First-principles data

| Formula | Space group | System | Theory | Remark | Result |
|---|---|---|---|---|---|
| Mg2STe | R3m | (11-20) surface, 6.4 Å film | WC | doubtful: it includes the strain energy of another functional's geometry | E$_{surf}$ 0.47 J m⁻² |
| tetragonal yttrium tetraboride | #127 | Cl dopant on a B site (site 2 of 3), 1 of 32 replaced | r²SCAN | - | D(E) averaged from about 0.4 eV below to about 0.4 eV above E$_F$ 0.152 states/eV per atom |
| trigonal CNb$_{10}$Si$_6$ | #162 | neutral interstitial C, relative to the pure elements, supercell of 34 atoms | r2SCAN+SOC | - | formation energy -0.43 eV |
| tetragonal Ni$_6$RhW | #139 | (100) surface, 3.6 Å slab | r²SCAN | - | net magnetic moment μ 0.26 μB/atom |